Computed values

Within r²SCAN shifted to the HSE06 gap, Sr2Bi2O5 (P21/m, no. 11) is found to have a photon energy hν at the 1 per micron onset of direct absorption of 3.37 eV, a calculated absorption threshold measured from the band-gap energy of 0.16 eV, a photon energy hν at the 10 per micron onset of direct absorption of 3.45 eV, a linear absorption coefficient (direct transitions, 589 nm) of 0.00 per μm and an ideal solar cell efficiency η (thickness L = 0.5 μm, direct absorption) of 1.9 %.

Within r²SCAN+rVV10 shifted to the HSE06 gap, AgMn(IO3)4 (P-1) is found to have a photon energy hν at the 1 per micron onset of direct absorption of 3.26 eV, a calculated absorption threshold measured from the band-gap energy of 0.02 eV, a photon energy hν at the 10 per micron onset of direct absorption of 5.06 eV, a linear absorption coefficient (direct transitions, 589 nm) of 0.00 per μm and an ideal solar cell efficiency η (thickness L = 0.5 μm, direct absorption) of 0.7 %.

Within r²SCAN+rVV10 shifted to the HSE06 gap, RbSrBr2Cl (Cmcm, no. 63) is found to have a photon energy hν at the 1 per micron onset of direct absorption of 5.99 eV, a calculated absorption threshold measured from the band-gap energy of 0.16 eV, a photon energy hν at the 10 per micron onset of direct absorption of 6.50 eV, a linear absorption coefficient (direct transitions, 589 nm) of 0.00 per μm and an ideal solar cell efficiency η (thickness L = 0.5 μm, direct absorption) of 0.0 %.

K2CuTaSe4 (Fddd, no. 70) was studied in r²SCAN+rVV10 shifted to the HSE06 gap, where its photon energy hν at the 1 per micron onset of direct absorption equals 3.07 eV, its calculated absorption threshold measured from the band-gap energy equals 0.18 eV, its photon energy hν at the 10 per micron onset of direct absorption equals 3.28 eV, its linear absorption coefficient (direct transitions, 589 nm) equals 0.00 per μm and its ideal solar cell efficiency η (thickness L = 0.5 μm, direct absorption) equals 3.9 %.